HfTiF6(01-12) slab in R-3m, terminated by F over HfTiF4 by r²SCAN+U => lowest empty surface level below the bottom of the conduction band 0.37 eV, tensile surface stress τ averaged over in-plane directions 0.6 N/m
CrVO4-type TiPO4(110) slab, terminated by P over O by r²SCAN+U => surface energy σ 1.28 J/m2
La2Cu0.75Pd0.25O4 in I4/mmm, random alloy by HSE06 => calculated VBM–CBM gap 2.23 eV
AlTa7N8(331) slab in Fm-3m, terminated by 2 N over 4 Ta and, on the other side, terminated by 2 N over AlTa3 by r²SCAN => average surface energy 1.95 J/m2, average tensile surface stress (τ_11 + τ_22)/2 1.5 N/m